crystal & space group & case & functional & result & experimental value \\
\hline
Ti2PtAuAl2 & P-6m2 & (10-10) face, AuAl termination above 2 Ti and, on the other side, PtAl termination above 2 Ti & r²SCAN & mean E_surf 2.11 J m-2; average isotropic surface stress (positive = tensile) 4.1 N/m & - \\
Ti6Ga2C & Fm-3m & (100) face, Ti2Ga2 termination above Ti4C and, on the other side, Ti4C termination above Ti2Ga2 & r²SCAN & mean E_surf 1.89 J m-2; average isotropic surface stress (positive = tensile) 2.1 N/m & - \\
palladium(II) oxychloride & I41/amd & (101) face, Cl termination above Pd and, on the other side, Cl termination above O & r²SCAN & mean E_surf 0.59 J m-2; energy of filled surface states above the top of the valence band 0.33 eV; average isotropic surface stress (positive = tensile) 0.3 N/m & - \\
Y2MgZn4 & C2/m & (100) face, Mg termination above Zn and, on the other side, Zn termination above YZn & r²SCAN & mean E_surf 1.21 J m-2; average isotropic surface stress (positive = tensile) 1.1 N/m & - \\
TaV4B6 & Cmmm & (001) surface, ending in TaV2B2 over V2B4 and, on the other side, ending in V2B4 over TaV2B2 & r²SCAN & mean E_surf 4.27 J m-2; average isotropic surface stress (positive = tensile) 2.1 N/m & - \\
La2PtCu & Pmc21 & (001) surface, ending in half a plane of La over La and Pt and, on the other side, ending in half a plane of La over Cu & r²SCAN & mean E_surf 1.08 J m-2; average isotropic surface stress (positive = tensile) 1.1 N/m & - \\
Ti4AlC3 & P63/mmc & (0001) face, Ti termination above C and, on the other side, Al termination above Ti & r²SCAN & mean E_surf 2.13 J m-2; average isotropic surface stress (positive = tensile) 1.3 N/m & - \\
Sr2Nb5O9 & P4/mmm & (101) face, a half-occupied layer of O termination above Nb2O2, 2 O and SrNbO and, on the other side, a half-occupied layer of O termination above SrNbO, NbO, SrNbO, 2 O and Nb2O2 & r²SCAN & mean E_surf 1.61 J m-2; average isotropic surface stress (positive = tensile) 2.2 N/m & - \\
epsilon-Mg23Al30 & - & (10-11) face, Al termination above Mg and, on the other side, Mg termination above Mg and Mg2Al & r²SCAN & mean E_surf 0.76 J m-2; average isotropic surface stress (positive = tensile) 1.0 N/m & - \\
HfTi2Pd4Sb4 & I-42m & (101) face, Sb termination above Pd and, on the other side, Pd termination above TiSb & r²SCAN & mean E_surf 1.30 J m-2; average isotropic surface stress (positive = tensile) 1.3 N/m & - \\
CaIrZn3 & P4/nmm & (001) face, Zn termination above 2 Ca and, on the other side, Ir termination above 4 Zn & r²SCAN & mean E_surf 1.22 J m-2; average isotropic surface stress (positive = tensile) 0.6 N/m & - \\
W5Mo & Cmmm & (021) surface, ending in Mo over W and, on the other side, ending in W over W, W, W and W & r²SCAN & mean E_surf 4.06 J m-2; average isotropic surface stress (positive = tensile) 3.0 N/m & - \\
YbAu2Si2 & I4/mmm & (101) surface, ending in Yb over Au and, on the other side, ending in Au over Si & r²SCAN & mean E_surf 1.10 J m-2; average isotropic surface stress (positive = tensile) 0.9 N/m & - \\
CuInGeSe4 & I-4 & (101) surface, ending in half a plane of Se over Cu, Se and Ge and, on the other side, ending in half a plane of Se over Se and In & r2SCAN+rVV10 & mean E_surf 0.69 J m-2; average isotropic surface stress (positive = tensile) 0.3 N/m & - \\
TbZrSb & I4/mmm & (101) face, Sb termination above Zr and, on the other side, Tb termination above Zr & r2SCAN+rVV10 & mean E_surf 1.66 J m-2; average isotropic surface stress (positive = tensile) 1.7 N/m & - \\
ZnNi4O8 & R-3m & (10-11) surface, ending in O over O and ZnNi2 and, on the other side, ending in 2 O over 2 Ni & r²SCAN & mean E_surf 1.39 J m-2; average isotropic surface stress (positive = tensile) 1.7 N/m & - \\
Sc6Ir7Al16 & Fm-3m & (100) face, a half-occupied layer of Al termination above 4 Al and Sc and, on the other side, a half-occupied layer of Al termination above Sc4Ir3 & r²SCAN & mean E_surf 1.91 J m-2; average isotropic surface stress (positive = tensile) 1.8 N/m & - \\
YMnRuGe2 & I-4m2 & (101) face, Mn termination above Ge and, on the other side, Y termination above Ru & r²SCAN & mean E_surf 1.73 J m-2; average isotropic surface stress (positive = tensile) 0.5 N/m & - \\
Cu2ZnGeTe2S2 & Fmm2 & (001) face, 2 Cu termination above 2 S and, on the other side, 2 Te termination above Ge & r²SCAN & mean E_surf 0.45 J m-2; average isotropic surface stress (positive = tensile) 0.5 N/m & - \\
La4MnOS6 & P63mc & (10-11) face, La termination above Mn and, on the other side, La termination above 2 S & r²SCAN & mean E_surf 0.81 J m-2; average isotropic surface stress (positive = tensile) 0.4 N/m & - \\
CaSc3(BO3)4 & R32 & (11-20) face, O termination above 2 O and Sc and, on the other side, 4 O termination above 2 Sc & r²SCAN & mean E_surf 1.08 J m-2; average isotropic surface stress (positive = tensile) 0.5 N/m & - \\
SrNi2P4 & Fddd & (001) surface, ending in Sr over 2 P and, on the other side, ending in 2 P over Ni & r²SCAN & mean E_surf 0.92 J m-2; average isotropic surface stress (positive = tensile) -1.1 N/m & - \\
tungsten mononitride & Cm & (20-1) face, N termination above N and W and, on the other side, W termination above W and N & r²SCAN & mean E_surf 3.04 J m-2; average isotropic surface stress (positive = tensile) 0.9 N/m & - \\
Eu2Rh5B4 & Fmmm & (111) surface, ending in Rh over Eu and, on the other side, ending in Eu over B & r²SCAN & mean E_surf 1.93 J m-2; average isotropic surface stress (positive = tensile) 1.6 N/m & - \\
Cu2GaAlSe4 & I-4 & (110) face, CuGaSe2 termination above CuAlSe2 and, on the other side, CuAlSe2 termination above CuGaSe2 & r²SCAN & mean E_surf 0.45 J m-2; average isotropic surface stress (positive = tensile) 0.5 N/m & - \\
IrAu4Zn5 & P4/mmm & (001) surface, ending in Zn over Ir and, on the other side, ending in Au over Zn, Au, Zn and Au & r²SCAN & mean E_surf 1.02 J m-2; average isotropic surface stress (positive = tensile) 1.2 N/m & - \\
Ba2Sb2O7 & Imma & (110) surface, ending in half a plane of O over O and 2 O & r²SCAN & mean E_surf 0.79 J m-2; energy of filled surface states above the top of the valence band 0.68 eV; average isotropic surface stress (positive = tensile) 0.8 N/m & - \\
Sc9Mg3O2 & P-3m1 & (10-11) face, Sc6O2 termination above Sc3Mg3 and, on the other side, Sc3Mg3 termination above Sc6O2 & r²SCAN & mean E_surf 1.17 J m-2; average isotropic surface stress (positive = tensile) 0.9 N/m & - \\
C-type yttria & - & (110) face, YO2 termination above O, 2 Y, O, YO2 and YO3 and, on the other side, YO3 termination above 2 Y, 3 O, Y, YO2, O, 2 Y, O, YO2, Y, 3 O, 2 Y, YO3 and YO2 & r²SCAN & mean E_surf 1.35 J m-2; energy of filled surface states above the top of the valence band 0.39 eV; E_CBM − ESS (lowest unoccupied surface state) 0.77 eV; average isotropic surface stress (positive = tensile) 0.3 N/m & Y2O3 (cubic, Ia-3): mean surface energy 1.66 J/m² (surface enthalpy) \\
Cu2FeSnS4 & P-42m & (111) surface, ending in 3 S over S and, on the other side, ending in Cu2FeSn over S & r²SCAN & mean E_surf 0.43 J m-2; average isotropic surface stress (positive = tensile) 0.4 N/m & - \\
Ca2AuGa7 & P4mm & (001) surface, ending in Ga over 2 Ga, Ga, Ca and Au and, on the other side, ending in Ca over Ga & r²SCAN & mean E_surf 1.05 J m-2; average isotropic surface stress (positive = tensile) 0.4 N/m & - \\
FeAl6 & Cmcm & (001) face, a half-occupied layer of Al termination above 2 Al and, on the other side, a half-occupied layer of Al termination above FeAl2 & r²SCAN & mean E_surf 1.42 J m-2; average isotropic surface stress (positive = tensile) 1.9 N/m & - \\